[DFT-PBEsol] ordered MgSn0.25Si0.75N2 (P3m1): elastic constant C44 = 57.80 GPa, highest phonon frequency at q = 0 for the cell used in the calculation = 1004 cm⁻¹, energy relative to the composition-weighted average of MgSiN2 and MgSnN2 in their P3m1 forms = -4.287 meV/atom, Voigt-Reuss-Hill Poisson ratio ν_VRH = 0.286, polycrystalline P-wave velocity = 8.107 km/s, transverse acoustic velocity vT in polycrystalline form = 4.440 km/s
[DFT (LDA)] ordered In0.5Ga0.5Se0.5Te0.5 (R3m) (remark: doubtful): elastic constant C44 = 11.93 GPa, Voigt-Reuss-Hill Poisson ratio ν_VRH = 0.250
[PET-OMat-S (machine-learned potential)] Hf2Ta3C5 (R-3m): elastic constant C44 = 217.4 GPa, Voigt-Reuss-Hill Poisson ratio ν_VRH = 0.221
[DFT (LDA)] Pb3GeSe4 (I4/mmm): elastic constant C44 = 22.09 GPa, highest phonon frequency at q = 0 for the cell used in the calculation = 151.7 cm⁻¹, Voigt-Reuss-Hill Poisson ratio ν_VRH = 0.252, polycrystalline P-wave velocity = 3.675 km/s, transverse acoustic velocity vT in polycrystalline form = 2.115 km/s, Debye temperature from elastic constants = 237.1 K
[MACE-MPA-0 (machine-learned potential)] IrPt4 (I4/m): elastic constant C44 = 94.27 GPa
[PET-OMAD-S (machine-learned potential)] Zn3SeTe2 (P3m1): elastic constant C44 = 21.19 GPa, Voigt-Reuss-Hill Poisson ratio ν_VRH = 0.300, polycrystalline P-wave velocity = 3.901 km/s, transverse acoustic velocity vT in polycrystalline form = 2.087 km/s, Debye temperature from elastic constants = 233.9 K
[MACE-MPA-0 (machine-learned potential)] Hf2CO (R-3m): elastic constant C44 = 93.08 GPa
[PET-MAD-S 1.6 (machine-learned potential)] MoSi2C3 (P3m1): elastic constant C44 = 68.31 GPa, Voigt-Reuss-Hill Poisson ratio ν_VRH = 0.283
[EAM (force field)] Fe2CoPd (P4/mmm): elastic constant C44 = 98.42 GPa
[SevenNet-0 (machine-learned potential)] BaCuO3 (P63/mmc): elastic constant C44 = 5.73 GPa, highest phonon frequency at q = 0 for the cell used in the calculation = 554.0 cm⁻¹, Voigt-Reuss-Hill Poisson ratio ν_VRH = 0.385
[MACE-MPA-0 (machine-learned potential)] HfMoN2 (P-6m2) (remark: doubtful: it relaxed to a cell whose proportions differ from the given one's by over 8%): elastic constant C44 = 88.06 GPa, Voigt-Reuss-Hill Poisson ratio ν_VRH = 0.323, polycrystalline P-wave velocity = 5.276 km/s, transverse acoustic velocity vT in polycrystalline form = 2.700 km/s, Debye temperature from elastic constants = 406.5 K
[PET-MAD-S 1.6 (machine-learned potential)] TaVN2 (P-6m2): elastic constant C44 = 231.2 GPa
[SevenNet-0 (machine-learned potential)] ScNbInC (P63mc): elastic constant C44 = 34.17 GPa, Voigt-Reuss-Hill Poisson ratio ν_VRH = 0.354, polycrystalline P-wave velocity = 5.189 km/s, transverse acoustic velocity vT in polycrystalline form = 2.469 km/s, Debye temperature from elastic constants = 321.5 K
[MACE-MPA-0 (machine-learned potential)] CdHg5S5Se (P3m1): elastic constant C44 = 11.70 GPa, Voigt-Reuss-Hill Poisson ratio ν_VRH = 0.362
[PET-OMAD-S (machine-learned potential)] La3Te2S (I4/mmm): elastic constant C44 = 9.66 GPa, highest phonon frequency at q = 0 for the cell used in the calculation = 273.9 cm⁻¹, Voigt-Reuss-Hill Poisson ratio ν_VRH = 0.382, polycrystalline P-wave velocity = 3.557 km/s, transverse acoustic velocity vT in polycrystalline form = 1.552 km/s, Debye temperature from elastic constants = 167.9 K
[PET-OMat-S (machine-learned potential)] Ag5Hg (P3m1): elastic constant C44 = 18.42 GPa, Voigt-Reuss-Hill Poisson ratio ν_VRH = 0.387